Calculated properties

1. RhCu2Al4 (Cmmm), neutral Cu-on-Rh antisite, 42-atom cell, from the pure elements: r²SCAN+D3(BJ)-ATM formation enthalpy 2.15 eV
2. Sc3RuCo2Ga3 (P31m), Ru(Ga)[0], 27-atom cell, chemical potentials of the pure elements: SOGGA (remark: doubtful: it includes the strain energy of another functional's geometry) formation enthalpy 1.75 eV
3. Y6RuGa2 (P31m), Vac(Y)[0] (12-fold site), 27-atom cell, chemical potentials of the pure elements: SevenNet-0 (machine-learned potential) (remark: doubtful: it relaxed to a cell whose proportions differ from the given one's by over 8%) formation enthalpy 1.50 eV
4. MgCdIn4O8 (R3m), neutral Mg interstitial, 28-atom cell, from the pure elements: PET-OMat-S (machine-learned potential) formation enthalpy -0.17 eV